rev-vdW-DF2 run on CH₂C(O)O(ads) on Ru(101̄1) finished: net Bader charge of the adsorbate = -0.93 e, adsorption-induced work function shift Δφ for a surface area of 0.93 nm² per adsorbate = -0.10 eV, highest harmonic vibrational frequency of the adsorbate = 3063 cm^-1
r2SCAN+rVV10 run on TiF₄ on an a-SiO₂ surface with an OH density of 4.1 nm⁻², non-dissociative adsorption, θ = 0.69 nm⁻² (remark: one small patch, and a learned potential made the glass; the surface is metastable, as it has a lower form) finished: net Bader charge of the adsorbate = -0.12 e, vacuum-level change caused by the adsorbate = 0.89 eV
rev-vdW-DF2 run on MoO(OH)Cl₂(ads) on Mo(110) finished: net Bader charge of the adsorbate = -2.09 e, adsorption-induced work function shift Δφ for a surface area of 1.12 nm² per adsorbate = -0.57 eV, highest harmonic vibrational frequency of the adsorbate = 3599 cm^-1
rev-vdW-DF2 run on CH₃CHC(O)CHCHC(ads) on Rh(211) finished: net Bader charge of the adsorbate = -0.79 e, adsorption-induced work function shift Δφ for a surface area of 1.07 nm² per adsorbate = -0.41 eV, highest harmonic vibrational frequency of the adsorbate = 3009 cm^-1
r2SCAN+rVV10 run on Al(NMe2)3 adsorbed on hydroxylated anatase TiO2(001), with 4.7 terminal OH per nm², non-dissociative adsorption, θ = 0.78 nm⁻² (remark: the real surface's reconstruction is left out; at best metastable, as a reacted form is lower in r2SCAN+rVV10) finished: net Bader charge of the adsorbate = 0.43 e, vacuum-level change caused by the adsorbate = -1.00 eV
rev-vdW-DF2 run on Ta((CH3)3CNH)(NH3) adsorbed on N-terminated ε-TaN(10-11) finished: net Bader charge of the adsorbate = 0.78 e, adsorption-induced work function shift Δφ for a surface area of 1.12 nm² per adsorbate = -1.56 eV, highest harmonic vibrational frequency of the adsorbate = 3432 cm^-1
r2SCAN+rVV10 run on trifluoroacetylacetone (enol) adsorbed on bare W(110), coverage 0.88 per nm², intact finished: net Bader charge of the adsorbate = -1.49 e, work function change upon adsorption = -0.47 eV
r2SCAN+rVV10 run on Hf(NEtMe)4 adsorbed on fluorinated monoclinic HfO2(-111), with 18.3 F per nm², non-dissociative adsorption, θ = 0.76 nm⁻² (remark: the surface is metastable, as it has a lower form; a bond of the surface opens) finished: net Bader charge of the adsorbate = 0.32 e, vacuum-level change caused by the adsorbate = -1.63 eV
r2SCAN+rVV10 run on H₂ on the TiN(111) surface passivated by 1 ML of oxygen in the next nitrogen lattice sites, a third of it O-H groups and the rest bare O, non-dissociative adsorption, θ = 1.08 nm⁻² (remark: an idealized termination) finished: net Bader charge of the adsorbate = 0.00 e, work function change upon adsorption = 0.02 eV
r2SCAN+rVV10 run on AlMe2Cl adsorbed on Ge(111), with one H on each top Ge atom, coverage 0.80 per nm², intact finished: net Bader charge of the adsorbate = 0.00 e, vacuum-level change caused by the adsorbate = 0.41 eV
rev-vdW-DF2 run on cyclo-CH₂CH₂CHCHCH adsorbed on Ni(111) finished: net Bader charge of the adsorbate = -0.19 e, adsorption-induced work function shift Δφ for a surface area of 0.85 nm² per adsorbate = -1.05 eV, highest harmonic vibrational frequency of the adsorbate = 3034 cm^-1
rev-vdW-DF2 run on CH₃CH₂CH₂CH adsorbed on the (131) surface of C54-phase TiSi₂ with mixed Si/Ti termination (lattice parameters a < b < c) finished: net Bader charge of the adsorbate = -1.16 e, adsorption-induced work function shift Δφ for a surface area of 1.11 nm² per adsorbate = -0.45 eV, highest harmonic vibrational frequency of the adsorbate = 3012 cm^-1
rev-vdW-DF2 run on cyclo-CH(O)CHCHCHCHCH adsorbed on Ir(111) finished: net Bader charge of the adsorbate = -0.46 e, adsorption-induced work function shift Δφ for a surface area of 1.03 nm² per adsorbate = -1.07 eV, highest harmonic vibrational frequency of the adsorbate = 3037 cm^-1
r2SCAN+rVV10 run on Zr(NEtMe)4 adsorbed on bare bixbyite Y2O3(111), non-dissociative adsorption, θ = 0.52 nm⁻² finished: net Bader charge of the adsorbate = -0.14 e, vacuum-level change caused by the adsorbate = -0.20 eV
rev-vdW-DF2 run on AlCl3F adsorbed on Al-terminated RuAl(100) finished: net Bader charge of the adsorbate = -1.35 e, adsorption-induced work function shift Δφ for a surface area of 1.07 nm² per adsorbate = 0.85 eV, highest harmonic vibrational frequency of the adsorbate = 452 cm^-1
r2SCAN+rVV10 run on EtSH adsorbed on fluorinated α-Al2O3(0001), with 15.3 bridging F per nm², non-dissociative adsorption, θ = 0.73 nm⁻² finished: net Bader charge of the adsorbate = 0.02 e, vacuum-level change caused by the adsorbate = 0.12 eV